| compound | case | functional | remark | result |
|---|---|---|---|---|
| a shorted capacitor of wurtzite Al0.67Sc0.33N (0001) on W(110) and under Al(111) | 8 cation planes thick, ordered alloy with zigzag chains of the rarer cation, bcc W and fcc Al strained to fit the film, abrupt single-domain model, at the bottom electrode | LDA on r2SCAN+rVV10 geometries | the same calculation in r2SCAN+rVV10 missed its lab check; an electrode reconstructed; includes any change in the interface's bonding | n-type Schottky barrier for P away from the electrode relative to P toward it -0.52 eV |
| shorted capacitor of wurtzite Al0.67Sc0.33N (0001) on Al(111) and under Ru(0001) | 8 cation planes thick, ordered alloy with zigzag chains of the rarer cation, fcc Al and hcp Ru strained to fit the film, abrupt single-domain model, at the bottom electrode | PBEsol with a finer k-mesh on r2SCAN+rVV10 geometries | the same calculation in r2SCAN+rVV10 missed its lab check; an electrode reconstructed; includes any change in the interface's bonding | n-type Schottky barrier for P away from the electrode relative to P toward it 0.10 eV |
| TiN/o-HfO2/TiN stack in short circuit ((001)-oriented Pca2_1 film, Ti-terminated (111) electrodes) | 8 cation planes thick, rock-salt TiN strained to fit the film, abrupt single-domain model, polarization counted from cubic fluorite, with 1/2 F added for each outermost cation at its top interface, at the bottom electrode | spin-polarized r2SCAN+rVV10 on geometries relaxed without spin | the same calculation in r2SCAN+rVV10 missed its lab check; includes any change in the interface's bonding | n-type Schottky barrier for P away from the electrode relative to P toward it -0.23 eV |
| a shorted capacitor of wurtzite Ga0.67Sc0.33N (0001) between Hf(0001) electrodes | 8 cation planes thick, ordered alloy with zigzag chains of the rarer cation, hcp Hf strained to fit the film, single domain | LDA on r2SCAN+rVV10 geometries | the same calculation in r2SCAN+rVV10 missed its lab check; an interface reacted; rough, as the potential in the film isn't linear; includes any change in the interface's bonding | n-type Schottky barrier for P away from the electrode relative to P toward it -0.36 eV |
| a shorted capacitor of wurtzite Al0.67Sc0.33N (0001) on Pt(111) and under Hf-ended HfN(111) | 8 cation planes thick, ordered alloy with zigzag chains of the rarer cation, fcc Pt and rock-salt HfN strained to fit the film, abrupt single-domain model, at the bottom electrode | r2SCAN+rVV10 | this method missed its lab check; includes any change in the interface's bonding | n-type Schottky barrier for P away from the electrode relative to P toward it -0.60 eV; effective screening length -0.025 Å |
| a shorted capacitor of polar (Pca21) Hf0.5Zr0.5O2 (001) between Rh(001) electrodes | 8 cation planes thick, ordered alloy, fcc Rh strained to fit the film, abrupt single-domain model, polarization counted from cubic fluorite | PBEsol with a finer k-mesh on r2SCAN+rVV10 geometries | the same calculation in r2SCAN+rVV10 missed its lab check; the electrode is strained by up to 6.2%; an electrode reconstructed; includes any change in the interface's bonding | n-type Schottky barrier for P away from the electrode relative to P toward it -0.65 eV |
| shorted capacitor of wurtzite Al0.67Sc0.33N (0001) on Mo(110) and under Ru(0001) | 8 cation planes thick, ordered alloy with zigzag chains of the rarer cation, bcc Mo and hcp Ru strained to fit the film, abrupt single-domain model, at the top electrode | LDA on r2SCAN+rVV10 geometries | the same calculation in r2SCAN+rVV10 missed its lab check; includes any change in the interface's bonding | n-type Schottky barrier for P away from the electrode relative to P toward it -0.06 eV |
| a shorted capacitor of polar (Pca21) ZrO2 (001) between W(110) electrodes | 8 cation planes thick, bcc W strained to fit the film, abrupt single-domain model, polarization counted from cubic fluorite, with 1 O added for each outermost cation at its top interface, at the bottom electrode | RPBE on r2SCAN+rVV10 geometries | the same calculation in r2SCAN+rVV10 missed its lab check; includes any change in the interface's bonding | n-type Schottky barrier for P away from the electrode relative to P toward it -0.40 eV |
| ZrB2/o-HfO2/ZrB2 stack in short circuit ((001)-oriented Pca2_1 film, Zr-terminated (0001) electrodes) | 8 cation layers thick, AlB2-type ZrB2 strained to match the film, abrupt interfaces, single domain, polarization referenced to cubic fluorite | LDA on r2SCAN+rVV10 geometries | the same calculation in r2SCAN+rVV10 missed its lab check; includes any change in the interface's bonding | n-type Schottky barrier for P away from the electrode relative to P toward it 0.54 eV |
| wurtzite GaN (0001) film sandwiched between short-circuited SrO-terminated SrNbO3(001) electrodes | 8 cation layers thick, cubic perovskite SrNbO3 strained to match the film, single domain with abrupt interfaces | r2SCAN+rVV10 | this method missed its lab check; an electrode reconstructed; carriers spilled into the film in r2SCAN+rVV10, so barriers and fields reflect a pinned band edge, not the interface; includes any change in the interface's bonding | n-type Schottky barrier for P away from the electrode relative to P toward it 2.79 eV; effective screening length 0.105 Å |
| short-circuited V/PbZr0.5Ti0.5O3/V heterostructure (tetragonal P4mm film, all layers (001)-oriented) | 17 cation planes thick, ending in PbO, ordered alloy, bcc V strained to fit the film, single domain | spin-polarized r2SCAN+rVV10 on geometries relaxed without spin | the same calculation in r2SCAN+rVV10 missed its lab check; the electrode is strained by up to 5.3%; an interface reacted; includes any change in the interface's bonding | n-type Schottky barrier for P away from the electrode relative to P toward it 0.40 eV |
| wurtzite-phase AlN (0001) layer between two grounded Ru (0001) contacts | 8 cation planes thick, hcp Ru strained to fit the film, abrupt single-domain model, with 1/3 N removed for each outermost cation at its top interface, at the bottom electrode | PBEsol with a finer k-mesh on r2SCAN+rVV10 geometries | the same calculation in r2SCAN+rVV10 missed its lab check; a band edge may be pinned at the Fermi level; includes any change in the interface's bonding | n-type Schottky barrier for P away from the electrode relative to P toward it -0.21 eV |
| wurtzite Al0.67Sc0.33N(0001) film sandwiched between Ti-terminated TiN(111) electrodes under short-circuit conditions | 8 cation planes thick, ordered alloy with zigzag chains of the rarer cation, rock-salt TiN strained to fit the film, single domain, with Ga in place of all the outermost cations at its top interface, at the top electrode | RPBE on r2SCAN+rVV10 geometries | the same calculation in r2SCAN+rVV10 missed its lab check; the electrode is strained by up to 5.6%; an interface reacted; carriers spilled into the film in r2SCAN+rVV10, so barriers and fields reflect a pinned band edge, not the interface; includes any change in the interface's bonding | n-type Schottky barrier for P away from the electrode relative to P toward it -1.24 eV |
| shorted capacitor of tetragonal (P4mm) BaTiO3 (001) between Ru(0001) electrodes | 11 cation planes thick, ending in TiO2, hcp Ru strained to fit the film, abrupt single-domain model | TASK on r2SCAN+rVV10 geometries | the same calculation in r2SCAN+rVV10 missed its lab check; carriers spilled into the film in r2SCAN+rVV10, so barriers and fields reflect a pinned band edge, not the interface; includes any change in the interface's bonding | n-type Schottky barrier for P away from the electrode relative to P toward it 0.37 eV |
| a shorted capacitor of wurtzite AlN (0001) between Pt(111) electrodes | 8 cation planes thick, fcc Pt strained to fit the film, abrupt single-domain model, with 2/3 N added for each outermost cation at its top interface, at the top electrode | r2SCAN+rVV10 | this method missed its lab check; an electrode reconstructed; includes any change in the interface's bonding | n-type Schottky barrier for P away from the electrode relative to P toward it 0.48 eV; effective screening length 0.016 Å |
| TaN/o-Hf0.5Zr0.5O2/TaN stack in short circuit ((001)-oriented Pca2_1 film, Ta-terminated (111) electrodes) | 8 cation planes thick, ordered alloy, rock-salt TaN strained to fit the film, abrupt single-domain model, polarization counted from cubic fluorite, with 1/2 O removed and 1/2 N added for each outermost cation at its top interface, at the top electrode | PBEsol on r2SCAN+rVV10 geometries | the same calculation in r2SCAN+rVV10 missed its lab check; an electrode reconstructed; a band edge is near the Fermi level in r2SCAN+rVV10, so carriers may spill into the film; electrons in the film probably pin an interface's barrier; includes any change in the interface's bonding | n-type Schottky barrier for P away from the electrode relative to P toward it 0.97 eV |
| wurtzite Al0.86Sc0.14N(0001) film sandwiched between V-terminated VN(111) electrodes under short-circuit conditions | 8 cation layers thick, ordered alloy with minority cations in zigzag chains, rock-salt VN strained to match the film, abrupt interfaces, single domain | PBEsol on r2SCAN+rVV10 geometries | the same calculation in r2SCAN+rVV10 missed its lab check; includes any change in the interface's bonding | n-type Schottky barrier for P away from the electrode relative to P toward it -0.84 eV |
| TiN/o-Hf0.5Zr0.5O2/TiN stack in short circuit ((001)-oriented Pca2_1 film, Ti-terminated (111) electrodes) | 8 cation planes thick, ordered alloy, rock-salt TiN strained to fit the film, abrupt single-domain model, polarization counted from cubic fluorite, with Sc in place of all the outermost cations and 1/2 O removed for each outermost cation at its top interface, at the bottom electrode | PBEsol on r2SCAN+rVV10 geometries | the same calculation in r2SCAN+rVV10 missed its lab check; a band edge may be pinned at the Fermi level; electrons in the film probably pin an interface's barrier; includes any change in the interface's bonding | n-type Schottky barrier for P away from the electrode relative to P toward it 0.39 eV |
| ferroelectric Pca2_1 Hf0.5Zr0.5O2(001) film sandwiched between Cr(110) electrodes under short-circuit conditions | 8 cation layers thick, ordered alloy, bcc Cr strained to match the film, abrupt interfaces, single domain, polarization referenced to cubic fluorite | r2SCAN+rVV10 | this method missed its lab check; the electrode is strained by up to 5.4%; includes any change in the interface's bonding | n-type Schottky barrier for P away from the electrode relative to P toward it -0.30 eV; effective screening length -0.023 Å |
| ferroelectric Pca2_1 HfO2(001) film sandwiched between Ir(111) electrodes under short-circuit conditions | single-domain film of 8 cation layers, sharp interfaces, fcc Ir electrodes strained to the film lattice, P relative to cubic fluorite | r2SCAN+rVV10 | this method missed its lab check; the electrode is strained by up to 6.4%; includes any change in the interface's bonding | n-type Schottky barrier for P away from the electrode relative to P toward it -0.29 eV; effective screening length -0.022 Å |
| wurtzite Ga0.67Sc0.33N(0001) film sandwiched between Ru-terminated RuAl(001) electrodes under short-circuit conditions | 8 cation planes thick, ordered alloy with zigzag chains of the rarer cation, CsCl-type RuAl strained to fit the film, single domain | PBEsol with a finer k-mesh on r2SCAN+rVV10 geometries | the same calculation in r2SCAN+rVV10 missed its lab check; an interface reacted; includes any change in the interface's bonding | n-type Schottky barrier for P away from the electrode relative to P toward it 0.50 eV |
| PbTiO3(001) thin-film capacitor (polar tetragonal P4mm phase) with VN(001) electrodes at zero bias (short circuit) | 16 cation planes thick, ending in TiO2 below and PbO above, rock-salt VN strained to fit the film, abrupt single-domain model, at the bottom electrode | LDA on r2SCAN+rVV10 geometries | the same calculation in r2SCAN+rVV10 missed its lab check; the electrode is strained by up to 5.3%; sensitive to spin; carriers spilled into the film in r2SCAN+rVV10, so barriers and fields reflect a pinned band edge, not the interface; electrons in the film probably pin an interface's barrier; sensitive to the k-mesh; includes any change in the interface's bonding | n-type Schottky barrier for P away from the electrode relative to P toward it 0.29 eV |
| polar Pca2_1 HfO2(001) slab between two IrAl(110) electrodes held at the same potential | 8 cation layers thick, CsCl-type IrAl strained to match the film, abrupt interfaces, single domain, polarization referenced to cubic fluorite | TASK on r2SCAN+rVV10 geometries | the same calculation in r2SCAN+rVV10 missed its lab check; sensitive to the k-mesh; includes any change in the interface's bonding | n-type Schottky barrier for P away from the electrode relative to P toward it -0.27 eV |
| TiN/o-ZrO2/TiN stack in short circuit ((001)-oriented Pca2_1 film, Ti-terminated (111) electrodes) | 8 cation planes thick, rock-salt TiN strained to fit the film, abrupt single-domain model, polarization counted from cubic fluorite, with 1/2 F added for each outermost cation at its top interface, at the top electrode | r2SCAN+rVV10 | this method missed its lab check; a band edge is near the Fermi level in r2SCAN+rVV10, so carriers may spill into the film; electrons in the film probably pin an interface's barrier; includes any change in the interface's bonding | n-type Schottky barrier for P away from the electrode relative to P toward it -0.08 eV |
| a shorted capacitor of wurtzite Al0.67Sc0.33N (0001) between Pt(111) electrodes | 8 cation planes thick, ordered alloy with zigzag chains of the rarer cation, fcc Pt strained to fit the film, abrupt single-domain model, with Ga in place of all the outermost cations at its top interface, at the bottom electrode | PBEsol with a finer k-mesh on r2SCAN+rVV10 geometries | the same calculation in r2SCAN+rVV10 missed its lab check; includes any change in the interface's bonding | n-type Schottky barrier for P away from the electrode relative to P toward it -0.40 eV |
| a shorted capacitor of polar (Pca21) HfO2 (001) between RuAl(110) electrodes | 8 cation planes thick, CsCl-type RuAl strained to fit the film, abrupt single-domain model, polarization counted from cubic fluorite | PBEsol with a finer k-mesh on r2SCAN+rVV10 geometries | the same calculation in r2SCAN+rVV10 missed its lab check; includes any change in the interface's bonding | n-type Schottky barrier for P away from the electrode relative to P toward it -0.63 eV |
| a shorted capacitor of tetragonal (P4mm) BaTiO3 (001) between Pt(001) electrodes | 25 cation planes thick, ending in BaO, fcc Pt strained to fit the film, abrupt single-domain model | RPBE on r2SCAN+rVV10 geometries | the same calculation in r2SCAN+rVV10 missed its lab check; includes any change in the interface's bonding | n-type Schottky barrier for P away from the electrode relative to P toward it -0.43 eV |
| ferroelectric Pca2_1 Hf0.5Zr0.5O2(001) film sandwiched between W(110) electrodes under short-circuit conditions | 8 cation planes thick, ordered alloy, bcc W strained to fit the film, abrupt single-domain model, polarization counted from cubic fluorite, with Zr in place of all the outermost cations at its top interface, at the bottom electrode | LDA on r2SCAN+rVV10 geometries | the same calculation in r2SCAN+rVV10 missed its lab check; includes any change in the interface's bonding | n-type Schottky barrier for P away from the electrode relative to P toward it -0.44 eV |
| w-Al0.67Sc0.33N(0001) capacitor (Au(001) electrodes, shorted, V = 0) | single-domain film of 8 cation layers, minority cations ordered in zigzag chains, sharp interfaces, fcc Au electrodes strained to the film lattice | PBEsol on r2SCAN+rVV10 geometries | the same calculation in r2SCAN+rVV10 missed its lab check; includes any change in the interface's bonding | n-type Schottky barrier for P away from the electrode relative to P toward it 0.56 eV |
| a shorted capacitor of polar (Pca21) Hf0.5Zr0.5O2 (001) between N-ended VN(111) electrodes | 8 cation planes thick, ordered alloy, rock-salt VN strained to fit the film, abrupt single-domain model, polarization counted from cubic fluorite | PBEsol on r2SCAN+rVV10 geometries | the same calculation in r2SCAN+rVV10 missed its lab check; an electrode reconstructed; sensitive to spin; includes any change in the interface's bonding | n-type Schottky barrier for P away from the electrode relative to P toward it -1.42 eV |
| ferroelectric Pca2_1 Hf0.5Zr0.5O2(001) film sandwiched between Mo(110) electrodes under short-circuit conditions | 8 cation planes thick, ordered alloy, bcc Mo strained to fit the film, abrupt single-domain model, polarization counted from cubic fluorite, with Zr in place of all the outermost cations at its top interface, at the bottom electrode | TASK on r2SCAN+rVV10 geometries | the same calculation in r2SCAN+rVV10 missed its lab check; includes any change in the interface's bonding | n-type Schottky barrier for P away from the electrode relative to P toward it 0.17 eV |
| shorted capacitor of wurtzite Al0.67Sc0.33N (0001) on Pt(111) and under Au(111) | 8 cation planes thick, ordered alloy with zigzag chains of the rarer cation, fcc Pt and fcc Au strained to fit the film, abrupt single-domain model, at the top electrode | r2SCAN+rVV10 | this method missed its lab check; includes any change in the interface's bonding | n-type Schottky barrier for P away from the electrode relative to P toward it 0.86 eV; effective screening length 0.037 Å |